Within LAK on r2SCAN geometries, an H atom (neighbours Zn at 1.74 Å (which has 4 O), In at 2.06 Å (5 O); nearest O at 2.33 and 2.42 Å) with the most spin in its sphere at interstitial H (charge 0; as H on metal; nearest metals Zn at 1.7 Å, In at 2.1 Å, Ga at 2.7 Å, Zn at 2.8 Å and Ga at 3.0 Å) in amorphous InGaZnO4 (cooled at 270 K/ps) (remark: a learned potential made the glass; the structure isn't a minimum in HSE06; this form is never the stable one in HSE06) is found to have an A_iso(¹H) of 698 MHz, a ¹H hyperfine coupling tensor principal component (smallest in magnitude) of 695 MHz, an intermediate-magnitude principal value of the ¹H hyperfine tensor of 697 MHz and a ¹H A-tensor principal value (largest by absolute value) of 702 MHz. Within PBE0-D3(BJ)//ωB97X-D3(BJ), the gas-phase dissociative ionization e⁻ + RhCp(CO)(PF3) → RhCp(PF3) + CO⁺ + 2 e⁻ (remark: not checked against measurements; a ground state's spin is unsure) is found to have an Eth (thermochemical, 0 K) of 16.52 eV. Within r2SCAN on r2SCAN+rVV10 geometries, a free-standing (111) film of 8 cation layers cut from polar orthorhombic (Pca21) HfO2 (polar axis c, with 4 H2O taken up on each face and 1 × (H⁺ taken off on the positive face and H⁺ added on the negative face) per 45 Å² cell) (remark: not checked against measurements) is found to have a surface energy σ (mean of both faces, relative to the crystal and free H2O at 0 K) of -0.33 J/m², a relative energy ΔE taking the bulk m-phase (P21/c) and isolated H2O at 0 K as zero of 3.8 meV per cation, an E_rel of the parent crystal (reference: bulk monoclinic P21/c) of 61.7 meV per cation and a cumulative H2O adsorption energy per cell on the initially bare film (negative if energetically favoured) of -10.881 eV. Within ωB97X-D3(BJ), gaseous Hf(NEtMe)⁺ (singlet, cation of: (ethylmethylamido)hafnium) is found to have a Hirshfeld partial charge on hafnium of 0.82 e and a NMeEt ligand charge (Hirshfeld) of 0.18 e.